Simulation summary

* NiCaCN, (100) thin film, thickness: approx. 9 Å, indexing: ordered cell, substitution: Sr for outermost Ca: r2SCAN density of states within about 0.2 eV of the Fermi energy 0.458 states/eV per atom
* Zn<sub>6</sub>Pt<sub>3</sub>Sr<sub>2</sub>, (10-10) thin film, thickness: approx. 13 Å, indexing: ordered cell, substitution: Ag for outermost Pt: r2SCAN density of states within about 0.2 eV of the Fermi energy 0.394 states/eV per atom